At the r2SCAN+rVV10 level, P21/c ZrO2 with 12.5% of the cations replaced by Sc, charge-balanced by O vacancies at 3.12% site concentration (clamped to the polar phase's (001) plane at +2% biaxial strain, in its own lowest orientation, one quasi-random Zr28Sc4O62 cell) shows a Q_Bader(Sc), mean of 2.11 e, a Q_Bader(Zr), mean of 2.68 e and a Q_Bader(O), mean of -1.34 e.
According to r2SCAN+rVV10, co-substituted orthorhombic Hf0.5Zr0.5O2 (space group Pbcn, No. 60) with 3.12% Sc occupancy of the cation sites and 1.56% F occupancy of the anion sites (stress-free, one quasi-random Zr16Hf15ScO63F cell) has a Q_Bader(Sc), mean of 2.15 e, a Q_Bader(Hf), mean of 2.74 e, a Q_Bader(Zr), mean of 2.70 e, a Q_Bader(O), mean of -1.36 e and a Q_Bader(F), mean of -0.82 e.